Computed values

At the GAM level, Mg_{Sc}^0 in rhombohedral MgScPd4Sn2 (R-3m) (32-atom cell, from the pure elements) (remark: doubtful: it includes the strain energy of another functional's geometry) shows a defect formation energy of 0.56 eV.
According to DFT (LDA), a neutral Pt-on-Ta antisite in TaPtAl (F-43m) (24-atom cell, from the pure elements) (remark: doubtful: it includes the strain energy of another functional's geometry) has a defect formation energy of 2.45 eV.
At the mBEEF level, a neutral Ta interstitial in Ta4V2C3 (P3m1) (36-atom cell, from the pure elements) (remark: doubtful: it includes the strain energy of another functional's geometry) shows a defect formation energy of 9.13 eV.
At the r2SCAN+D3(BJ)-ATM level, v_{Sc}^0 (12-fold site) in tetragonal Mg3Sc4Rh (P4/mmm) (32-atom cell, from the pure elements) shows a defect formation energy of 1.73 eV.
According to DFT (LDA), Pt_{i}^0 in tetragonal Sr2PtH4 (I4/mmm) (35-atom cell, from the pure elements) (remark: doubtful: it includes the strain energy of another functional's geometry) has a defect formation energy of -1.16 eV.
According to hybrid DFT (HSE06), a neutral Rh vacancy (4-fold site) in La2Rh3AuGa4 (P-4m2) (30-atom cell, from the pure elements) (remark: doubtful: it includes the strain energy of another functional's geometry) has a defect formation energy of 1.32 eV.
At the vdW-DF-cx level, a neutral Si vacancy (4-fold site) in SnGe2Si3N8 (Imm2) (28-atom cell, from the pure elements) (remark: doubtful: it includes the strain energy of another functional's geometry) shows a defect formation energy of 8.50 eV.
At the DFT (LDA) level, Va_{V}^0 in trigonal vanadium(III) chloride (VCl3) (P-31m) (24-atom cell, V-rich) (remark: doubtful: it includes the strain energy of another functional's geometry) shows a defect formation energy of 3.28 eV.